Simulation summary

Calculations on As4Mg3Ni7 (C2/m) with DFT (r2SCAN) yield an elastic constant (C11) of 177 GPa, an elastic constant (C12) of 94.6 GPa, an elastic constant (C13) of 111 GPa, an elastic constant (C22) of 201 GPa, an elastic constant (C23) of 101 GPa and an elastic constant (C33) of 193 GPa.